Calculations on ferroelectric lithium tantalate (+3.38% [0001]/[11-20] shear strain) with HSE06 (remark: doubtful) yield a hole mass (harmonic mean over directions) of 1.934 m_e.